Computed values

Ca2RbCsAs2 in P4mm, No. 99, lattice parameters set to CsRbCa2P2 values
functional: RS-DDH
calculated energy gap: 2.38 eV

Zr2Ta4C3 in P3m1, No. 156
functional: HSE12s+SOC
calculated energy gap: 0.00 eV

Cu2InSiS4 in I-42m, No. 121, lattice parameters set to AuCu2SiS4 values
functional: HSEsol+SOC
calculated energy gap: 0.00 eV

La3As2Se in Immm, No. 71
functional: HISS
calculated energy gap: 0.00 eV

InScS3 in R3c, No. 161
functional: revPBE0
calculated energy gap: 3.43 eV

potassium hexafluoroaurate(V) (KAuF6) in R-3m, No. 166
functional: CAM-B3LYP
calculated energy gap: 7.89 eV

BiLi2SbO4 in P2/m, No. 10
functional: DFT-r2SCAN
calculated energy gap: 0.71 eV

Ru2YGeSi in Fmm2, No. 42
functional: DFT-PBEsol
calculated energy gap: 0.00 eV